Computed values

Q: What does DD-RSH-CAM with spin-orbit coupling give for tetragonal lithium silver bromide LiAgBr2 (#115)?
A: The calculated minimum direct energy gap less the fundamental gap with the dielectric-dependent range-separated hybrid DD-RSH-CAM is 0.00 eV.

Q: What does r2SCAN+rVV10 give for cubic lithium gallium hydride LiGaH4 (#215)?
A: The formation energy per atom is -0.10 eV atom⁻¹.

Task: estimate the r2SCAN result for HgZn(SeCN)4 (I-4).
Answer: net magnetization 0.00 μB/atom

Q: What does r2SCAN give for hexagonal intermetallic BaPt (#194) (species: O2)?
A: The −ΔE_rxn for O2 uptake is 9.34 eV per molecule and the O2 uptake by weight in the first reaction step is 1.6 %.

Q: What does r2SCAN+rVV10 give for hexagonal praseodymium rhodium iridium boride PrRh2IrB2 (#191) (remark: 4f levels left out)?
A: The calculated bandgap is 0.00 eV.

Task: estimate the r2SCAN+rVV10 result for rhombohedral BiClF2 (#160).
Answer: V/N 18.1 Å³/atom

Task: estimate the anisotropic Eliashberg theory in r2SCAN result for tetragonal intermetallic CuTlInGa3 (#129).
Answer: r2SCAN superconducting critical temperature from the anisotropic Eliashberg equations 3.0 K

Task: estimate the r2SCAN result for orthorhombic calcium magnesium nitride Ca2MgN2 (#36).
Answer: formation energy per atom -0.91 eV atom⁻¹

Task: estimate the r2SCAN result for rhombohedral InPb2S2I (#160).
Answer: formation energy per atom -0.59 eV atom⁻¹

Q: What does a constant relaxation time in r2SCAN with spin-orbit coupling give for rhombohedral As2TeSe2 (#166) (temperature: 600)?
A: The thermopower of the undoped material at 600 K is -41 μV/K.

Task: estimate the HSE06 with spin-orbit coupling result for trigonal HgBa2TeF4 (#156).
Answer: single-axis share of the spin texture at the conduction band minimum in HSE06 50 %, CB-edge spin splitting Δc from HSE06 24 meV, HSE06 band-gap energy (SOC included) 1.26 eV, valence-band-edge spin splitting calculated with HSE06 0.000 meV, CBM Rashba splitting coefficient calculated with HSE06 0.99 eV Å and HSE06 Rashba coefficient αR at the VBM 0.00 eV Å

Task: estimate the r2SCAN result for ScPtSi (Pnma).
Answer: D_calc 8.96 g cm⁻³, formation energy with respect to competing phases -56 meV/atom, E_coh 6.06 eV atom⁻¹ and N(EF) 0.37 per eV per atom